Simulation summary

Task: estimate the r²SCAN result for an O atom (bonded to 1 In, 1 Ga and 2 Zn; 2.79 Å from the defect) at interstitial H (charge -1; as a hydroxyl; nearest metals Zn at 2.5 Å, Ga at 2.6 Å, Ga at 2.6 Å, Zn at 2.7 Å and In at 3.0 Å) in amorphous form of InGaZnO4 (remark: such values missed their lab check; a learned potential made the glass; it may ionize in a larger cell; metals trap two of the electrons, and in HSE06 such forms are almost never as stable as charge +1; includes a lasting rearrangement of the glass).
Answer: nuclear quadrupole coupling constant C_Q of ¹⁷O -2.67 MHz and electric field gradient asymmetry parameter 0.80